Simulation summary

LDA predicts that AlVO4 (Cmcm, No. 63) (remark: doubtful: it includes the strain energy of another functional's geometry) has an E_form of -2.95 eV per atom.

TPSS predicts that Ba2Ag2SnAs (P-6m2, No. 187) (remark: doubtful: it includes the strain energy of another functional's geometry) has an E_form of -0.63 eV per atom.

HSE06 predicts that ordered SnSe0.5Te0.5 (R-3m, No. 166) has an E_form of -0.33 eV per atom.

HSE06 gives Nb6SbAl (Pm-3, No. 200) (remark: doubtful: it includes the strain energy of another functional's geometry) an E_form of -0.32 eV per atom.

HSE06 predicts that Ba2CaS3 (Immm, No. 71) (remark: doubtful: it includes the strain energy of another functional's geometry) has an E_form of -2.24 eV per atom.

LDA gives Cu6S2Se (I4/mmm, No. 139) an E_form of -0.04 eV per atom.

rVV10 gives SnPt2S2Te3Se (Cm, No. 8) an E_form of -0.36 eV per atom.

r2SCAN+SOC gives HfTiSi (Ima2, No. 46) an E_form of -0.73 eV per atom.

r²SCAN predicts that Y3Bi5O4 (C2) has an E_form of -1.61 eV per atom.

LDA predicts that K3LuTa2O8 (P-3m1, No. 164) (remark: doubtful: it includes the strain energy of another functional's geometry) has an E_form of -2.94 eV per atom.

r²SCAN predicts that Pt4GaSi (P4/mmm, No. 123) has an E_form of -0.70 eV per atom.

PBEsol gives ordered CaMgSi1.5Ge1.5 (Pm, No. 6) an E_form of -0.18 eV per atom.

r2SCAN-L predicts that Mo8SiGe3 (P422) has an E_form of 0.00 eV per atom.

PBEsol gives MgZrNi4 (F-43m, No. 216) an E_form of -0.43 eV per atom.

SCAN predicts that Au3VSe4 (P-43m, No. 215) has an E_form of -0.30 eV per atom.

MACE-MPA-0 (machine-learned potential) predicts that MoAu4 (R-3m) has an E_form of 0.15 eV per atom.